Simulation summary

Ag4Mg6Y (P-6m2, #187) by r²SCAN => interband ε2 (3 eV) 8.6, interband ε2 (5 eV) 2.3
B6ScZr2 (P6/mmm, #191) by r²SCAN (remark: metallic, and in good metals electrons carry most of the heat) => bulk over shear modulus 0.98, longitudinal sound speed 10.1 km/s, transverse sound speed 6.63 km/s, mean sound speed 7.26 km/s, Debye temperature 997 K, minimum lattice thermal conductivity 2.8 W/(m K)
Au2CeEu (P2_1/m, #11) by r²SCAN => resistivity times mean free path along worst axis 24.2 ×10⁻¹⁶ Ω m², spin polarisation of current -27 %
Cu3Ga4MnY2 (P-4m2, #115) by r²SCAN => net magnetic moment 0.00 μB/atom
Zn3Al (Pmmm) by r²SCAN => interband ε2 (0.5 eV) 117, interband ε2 (0.75 eV) 48, interband ε2 (1 eV) 25, interband ε2 (1.25 eV) 11, interband ε2 (1.5 eV) 6.3, interband ε2 (2 eV) 8.2
As2Bi2Rh3 (P2_1/c, #14) by r²SCAN => volume 20.2 Å³/atom
CeCs2Se6U2 (C2/m, #12) by r2SCAN+rVV10 => hole mass (along b) 2.5 m_e, hole mass (along a) 7.0 m_e
Ga2La6Pd (P-62m, #189) by r²SCAN (remark: metallic, and in good metals electrons carry most of the heat) => bulk over shear modulus 3.00, longitudinal sound speed 3.24 km/s, transverse sound speed 1.56 km/s, mean sound speed 1.75 km/s, Debye temperature 168 K, minimum lattice thermal conductivity 0.37 W/(m K)